Simulation summary

When neutral carbon at an interstitial site in fcc cobalt (simulation box of 27 atoms) is calculated with PBEsol, the maximum atomic displacement in the host lattice is 0.097 Å.